Calculated properties

r2SCAN with HSE06 band edges gives an aluminum vacancy in Hf2Pd2AlSb (I-42d) a (0/-1) acceptor level above the valence band of 0.67 eV and a (0/-1) acceptor level below the conduction band of 0.02 eV.
r2SCAN+rVV10 predicts that the (001) facet of Sr2SnSbAs (P21/m) (outermost layer SrSb, subsurface Sn) has a mean tensile surface stress (τ_11 + τ_22)/2 of 0.5 N/m.
r2SCAN with HSE06 band edges predicts that interstitial oxygen in GeSiO4 (P3121) (defect formation energy minimized over growth conditions) has a formation energy in the +2 charge state with the Fermi level at the valence band maximum of 2.08 eV, a formation energy in the +1 charge state with the Fermi level at the valence band maximum of 1.70 eV, a formation energy in the 0 charge state with the Fermi level at the valence band maximum of 3.16 eV, a formation energy in the -1 charge state with the Fermi level at the valence band maximum of 6.75 eV and a formation energy in the -2 charge state with the Fermi level at the valence band maximum of 10.89 eV.
r2SCAN+rVV10 predicts that a disordered solid solution of Mo(S0.1165Te0.8835)2 (P63/mmc) has a mixing enthalpy ΔH_mix of 12.3 meV atom⁻¹, a symmetric Margules parameter W of 0.179 eV per shared site, a density of 7.29 g cm⁻³ and a relative volume of mixing ΔV_mix/V_Vegard of 1.2 %.
r2SCAN gives the (103) facet of AgCuAl2Se4 (I-42m) (outermost layer half a layer of Ag, subsurface Se, from the bulk band edges) an E_vac − E_VBM of 5.15 eV.
r2SCAN+rVV10 with HSE06 band edges predicts that a strontium atom occupying a silver lattice site in AgCuCdGeSe4 (I-4) (remark: further charges may be stable) has a (+1/0) donor level above the valence band of 0.81 eV and a (+1/0) donor level below the conduction band of 0.01 eV.
r2SCAN with HSE06 band edges predicts that Zr on Li's site in ferroelectric LiNbO3 (R3c) (remark: further charges may be stable) has a ZPL energy for hole capture by the +2 charge state of 4.21 eV, a structural relaxation energy after a defect of charge +2 captures a hole of 0.64 eV, a mean phonon energy ħω for hole capture at q = +2 of 82 meV, a lower bound on the HR factor for hole capture at charge +2 of 7.8, a classical activation energy for non-radiative capture of a hole by the defect with charge +2 of 4.99 eV and a vertical emission energy for radiative hole capture by the +2 state of 3.57 eV.
r2SCAN+rVV10 gives the (110) facet of MgZnSe2 (Pmn21) (outermost layer MgZnSe2, subsurface MgZnSe2, from the bulk band edges) an E_vac − E_VBM of 6.25 eV.